crystal	space group	system	method	V/N [Å3/atom]
ZrSnSSe3	P3m1	at 1.5 GPa	r2SCAN+D3(BJ)-ATM	24.3
scandium indium gallium nitride ScIn2GaN4	C2/m	-	PET-OMat-S (machine-learned potential)	11.9
tantalum arsenide TaAs	I4_1md	-	rev-vdW-DF2	17.4
Hf2CN	Pnnm	-	WC	11.9
Al2In2PAsSb2	Fmm2	-	GGA-PBEsol	27.7
La2Fe2Si2C	C2/m	-	PET-OMat-S (machine-learned potential)	17.8
hafnium tantalum zirconium nitride HfTa2Zr3N6	P-6m2	-	PET-OMat-S (machine-learned potential)	11.5
FrAu2CuSe2	C2/m	-	r²SCAN	32.4
half-Heusler ZrRhBi	-	+2% biaxial strain in the (001) plane	MACE-MPA-0+D3(BJ) (machine-learned potential)	22.1
CaMgZn2Al intermetallic	I-4m2	-0.75% biaxial strain in the (001) plane	PET-OMat-S (machine-learned potential)	20.8
calcium scandium oxide Ca2ScO3	Immm	-	rSCAN	12.7
WSi5C6	P3m1	-	AM05	10.7
Cd2SnGeAs4	I-42m	-	PET-MAD-S 1.6 (machine-learned potential)	26.8
ZrIn2	Fddd	-	MACE-MPA-0 (machine-learned potential)	23.4
thortveitite-type Sc2Ge2O7	-	-	MACE-MPA-0 (machine-learned potential)	12.9
Zr2In intermetallic	P6_3/mmc	-	PET-OMAD-S (machine-learned potential)	21.6